Computed values

| Compound | Symmetry | Functional | Result |
|---|---|---|---|
| Y2RhIrSi4 | Amm2 | r2SCAN | electrons per atom (filled shells, Y 4d) 2.1; band centre from the Fermi level (filled shells, Y 4d) -2.66 eV; electrons per atom (filled shells, Rh 4d) 8.4; band centre from the Fermi level (filled shells, Rh 4d) -3.32 eV; electrons per atom (filled shells, Ir 5d) 8.2; band centre from the Fermi level (filled shells, Ir 5d) -3.55 eV |
| KNH2SO3 | Pbcm | r2SCAN | bulk modulus 26 GPa |